a wurtzite GaAs(101̄0) slab (P6₃mc) (13.7 Å thick film) was studied in r2SCAN, where its IP equals 5.09 eV. In experiments on GaAs (F-43m), the ionisation energy is 5.5 eV (photoemission threshold). Within PBE+D3, an ultrathin sheet of BiSbTe₃ (C2/m) (1-layer) is found to have an IP of 5.10 eV. a CdPdO₂(110) slab (Pmna) (3.5 Å thick film) was studied in r2SCAN, where its IP equals 5.64 eV. Within PBEsol, the (11-20) surface of CdHgSTe (R3m) (6.6 Å film) is found to have an IP of 5.38 eV. The (0001) surface of geikielite (MgTiO3) (R-3) (4.6 Å film) was studied in HSEsol, where its IP equals 5.99 eV. an InAl₂PAs₂(100) slab (Imm2) (8.2 Å thick film) was studied in PBE, where its IP equals 5.30 eV. Within LDA, a sheet of 1T-PtSe2 (P-3m1) (1 layer) is found to have an IP of 5.83 eV. Within LDA, a K₃Na₂Cl₅(010) slab (Immm) (9.1 Å thick film) is found to have an IP of 6.52 eV. Within HSE06, an α-cristobalite SiO₂(001) slab (8.8 Å thick film) is found to have an IP of 9.33 eV. Experimentally, SiO2 (amorphous) has an ionisation energy of 9.4 eV. a NaCl-type SrS(110) slab (16.9 Å thick film) was studied in HSE06@PBE, where its IP equals 4.83 eV. Within PBEsol, a Te₂GeO₆(010) slab (P2₁/c) (13.8 Å thick film) is found to have an IP of 6.79 eV. a Sr₃P₄(010) slab (Fdd2) (8.6 Å thick film) was studied in PBE0@PBE, where its IP equals 3.87 eV.